crystal & symmetry & functional & calculated E$_{gap}$ [eV] \\
\hline
CaPd2PSi & I4mm & PBEsol+DMFT & 0.00 \\